Computed values

GAM predicts that a neutral Ge interstitial in NbGeAs (P4/nmm) (24-atom cell, chemical potentials of the pure elements) (remark: doubtful: it includes the strain energy of another functional's geometry) has a defect formation energy of 4.5 eV.